Ge1 Hf1 Si3 Ti1 in C2 by PET-MAD-S 1.6 (machine-learned potential) → formation enthalpy -0.45 eV atom⁻¹